Simulation summary

We ran r2SCAN on La3Tl2Sn5 [Cmmm] and found that its electric field gradient (EFG) V_zz at thallium nuclei is 20.7 ×10²¹ V/m² and its quadrupole asymmetry parameter for thallium is 0.41.